DFT results

crystal, system, functional, remark, vertical level above valence band of β-Ga2O3 (charge +1 to +2) [eV], ionic relaxation energy in charge state +2 after a vertical transition from charge state +1 [eV], ΔQ = (Σ mi ΔR_i²)^½ between charge states +2 and +1 [amu^½ Å]
oxygen vacancy (V_O) in the vicinity of the β-Ga2O3(010)/amorphous SiO2 interface, "5.3 Å from interface 1 on the β-Ga2O3 side, 3-fold Ga-coordinated site", HSE, one site in one model; a metastable level; this method missed its lab check; includes rebonding, 1.18, 2.05, 11.7